{"compound": "SrCdO2", "space_group": "P4/mmm", "method": "DFT (LDA)", "remark": "doubtful", "DOS near E_F (about ±0.2 eV) [states/eV per atom]": 0.014}
{"compound": "LiHg3Ga3Bi", "space_group": "P4mm", "method": "WC", "DOS near E_F (about ±0.2 eV) [states/eV per atom]": 0.348}
{"compound": "VIrSi2", "space_group": "Pmc21", "system": "-2% biaxial strain in the (001) plane", "method": "TPSS", "DOS near E_F (about ±0.2 eV) [states/eV per atom]": 0.500}
{"compound": "AuPd3", "space_group": "R-3m", "method": "DFT-PBE", "DOS near E_F (about ±0.2 eV) [states/eV per atom]": 1.652, "⟨v_F⟩ [10⁵ m/s]": 2.596}
{"compound": "PbSnNb2O6", "space_group": "P4/mmm", "method": "revPBE", "DOS near E_F (about ±0.2 eV) [states/eV per atom]": 0.411}
{"compound": "Au2PdSn", "space_group": "P-6m2", "method": "DFT-PBEsol", "DOS near E_F (about ±0.2 eV) [states/eV per atom]": 0.473, "unscreened plasma energy averaged over polarisation directions [eV]": 6.360, "Drude ħω_p (ab-plane component) [eV]": 6.477, "c-axis Drude plasma frequency [eV]": 6.119, "ρ × λ (directional average) [10⁻¹⁶ Ω m²]": 10.49, "(ρλ)_ab [10⁻¹⁶ Ω m²]": 10.51}
{"compound": "CsCl-type CaCd", "method": "RPBE", "DOS near E_F (about ±0.2 eV) [states/eV per atom]": 0.693, "⟨v_F⟩ [10⁵ m/s]": 6.910}
{"compound": "nickel disilicide", "space_group": "Fm-3m", "method": "LDA+SOC", "DOS near E_F (about ±0.2 eV) [states/eV per atom]": 0.293, "⟨v_F⟩ [10⁵ m/s]": 6.806}
{"compound": "TiCr2Ge6", "space_group": "C222", "method": "DFT-r2SCAN", "DOS near E_F (about ±0.2 eV) [states/eV per atom]": 0.429, "near-E_F spin polarization [%]": 6.57, "maximum spin magnetic moment on a single atom [μ_B]": 2.629}
{"compound": "Ge3C", "space_group": "P6_3mc", "method": "GFN1-xTB (tight binding)", "DOS near E_F (about ±0.2 eV) [states/eV per atom]": 0.123}
{"compound": "TaRuIrCo", "space_group": "Pmmm", "method": "DFT-PBEsol", "DOS near E_F (about ±0.2 eV) [states/eV per atom]": 0.866, "⟨v_F⟩ [10⁵ m/s]": 3.891}
{"compound": "CaOsS3", "space_group": "I4/mcm", "method": "DFT-PBE", "DOS near E_F (about ±0.2 eV) [states/eV per atom]": 0.475}
{"compound": "AlNbAs2Cl2", "space_group": "P2/m", "method": "DFT (LDA)", "DOS near E_F (about ±0.2 eV) [states/eV per atom]": 0.483}
{"compound": "NbMo3", "space_group": "P2/m", "method": "DFT-PBEsol", "DOS near E_F (about ±0.2 eV) [states/eV per atom]": 0.497, "⟨v_F⟩ [10⁵ m/s]": 7.342, "unscreened plasma energy averaged over polarisation directions [eV]": 7.695, "ρ × λ (directional average) [10⁻¹⁶ Ω m²]": 7.556}
{"compound": "Sc2CuS3Se", "space_group": "P-6m2", "system": "uniaxial strain ∥ [11-20]: -1.5%", "method": "DFT (LDA)", "DOS near E_F (about ±0.2 eV) [states/eV per atom]": 0.353, "near-E_F spin polarization [%]": -30.00, "maximum spin magnetic moment on a single atom [μ_B]": 0.218, "uniaxial stress σ (positive in tension) [GPa]": -1.576}
{"compound": "WTeO6", "space_group": "P4/mmm", "system": "at 15 GPa", "method": "DFT-PBEsol", "DOS near E_F (about ±0.2 eV) [states/eV per atom]": 0.025}